DFT results

Se substituting for P (site 1 of 3) in In6N2P3As [P3m1] (1 in 9) was studied in LDA (remark: doubtful: it includes the strain energy of another functional's geometry), where its substitution energy equals -0.57 eV.
An O substitutional on N (O_N) in cubic Mn6FeGaN2 [Fm-3m] (substitution level 1/8) was studied in r2SCAN, where its substitution energy equals -1.25 eV.
Ga substituting for Cd (site 1 of 2) in MgCd3Te4 [Pmm2] (1 in 12) was studied in HSE06, where its substitution energy equals 1.20 eV.
An Ir substitutional on Mg (Ir_Mg) in orthorhombic MgCu2O3 [Pmmn] (substitution level 1/8) was studied in N12 (remark: doubtful: it includes the strain energy of another functional's geometry), where its substitution energy equals 5.11 eV.
Within LDA, Cl substituting for As in zinc-blende GaAs [F-43m] (1 in 27) (remark: doubtful) is found to have a substitution energy of 0.78 eV.
A Fe substitutional on Si (Fe_Si) in orthorhombic Mg2GeSiN4 [Pmn21] (substitution level 1/4) was studied in MACE-MPA-0 (machine-learned potential), where its substitution energy equals 4.25 eV.
Within r²SCAN+rVV10, a Ga substitutional on Al (Ga_Al) (13-fold site) in β-Mn3Al9Si (substitution level 1/18) is found to have a substitution energy of 0.30 eV.
Within PET-OMat-S (machine-learned potential), Sb substituting for Te (site 3 of 7) in Cd7ZnSeTe7 [Cm] (1 in 21) is found to have a substitution energy of 1.42 eV.
Within r²SCAN+rVV10, a Sn substitutional on Ge (Sn_Ge) in monoclinic KGeH3 [P21/m] (substitution level 1/6) (remark: doubtful: it includes the strain energy of another functional's geometry) is found to have a substitution energy of 0.35 eV.
Zn substituting for Al (site 4 of 6) in Ru2NiAgAl6 [C2] (1 in 18) was studied in PET-OMat-S (machine-learned potential), where its substitution energy equals 0.57 eV.
An O substitutional on N (O_N) (site 5 of 6) in triclinic BaWN3 [P1] (substitution level 1/18) was studied in AM05 (remark: doubtful: it includes the strain energy of another functional's geometry), where its substitution energy equals -2.76 eV.
Within HSE06, As substituting for Se (next to 1 Cu, 2 Mn and 1 Rh) in CuMnRhSe4 [Imma] (1 in 16) (remark: not the ground state; doubtful: it includes the strain energy of another functional's geometry) is found to have a substitution energy of 1.00 eV.
Within r²SCAN+D3(BJ), a Cl substitutional on S (Cl_S) (next to 3 Nb) in trigonal NbPtS4 [P-3m1] (substitution level 1/16) is found to have a substitution energy of -0.72 eV.
Within HSE06, Br substituting for Se in BaYAgS2Se [Cmcm] (1 in 6) (remark: doubtful: it includes the strain energy of another functional's geometry) is found to have a substitution energy of 1.38 eV.
Within TM, La substituting for Ba (12-fold site) in Ba4As [R-3m] (1 in 28) (remark: doubtful: it includes the strain energy of another functional's geometry) is found to have a substitution energy of 1.25 eV.
Within LDA, Sn substituting for Ga (site 1 of 3) in InGa3Te4 [P63mc] (1 in 18) (remark: doubtful: it includes the strain energy of another functional's geometry) is found to have a substitution energy of 0.97 eV.
Bi substituting for Ge (site 1 of 5) in Sn4Si4C3Ge5 [P1] (1 in 10) was studied in OFR2 (remark: doubtful: it includes the strain energy of another functional's geometry), where its substitution energy equals 1.57 eV.
Mn substituting for Cr in CrCuAl2 [P4/mmm] (1 in 8) was studied in PBEsol, where its substitution energy equals -0.36 eV.
Within PET-MAD-S 1.6 (machine-learned potential), Zn substituting for Au in B11 TiAu [P4/nmm] (1 in 16) is found to have a substitution energy of 0.59 eV.
A Pb substitutional on Ga (Pb_Ga) in tetragonal Ga4As3Sb [I-42m] (substitution level 1/20) was studied in PET-MAD-S 1.6 (machine-learned potential), where its substitution energy equals 1.43 eV.
Within LDA, a Ga substitutional on Ge (Ga_Ge) (site 4 of 6) in monoclinic Ge3Si [P21/m] (substitution level 1/24) (remark: doubtful: it includes the strain energy of another functional's geometry) is found to have a substitution energy of 0.26 eV.
Within r2SCAN, Na substituting for Zr in ZrMnGa5 [P4/mmm] (1 in 4) (remark: doubtful) is found to have a substitution energy of 1.77 eV.
A Ge substitutional on Si (Ge_Si) (next to 5 Si, 1 V and 4 W) in tetragonal VWSi4 [P4/mmm] (substitution level 1/16) was studied in optB88-vdW (remark: doubtful: it includes the strain energy of another functional's geometry), where its substitution energy equals 0.62 eV.
A Zn substitutional on Ga (Zn_Ga) in rhombohedral Co3GaAl3 [R-3m] (substitution level 1/4) was studied in r2SCAN (remark: doubtful), where its substitution energy equals 0.49 eV.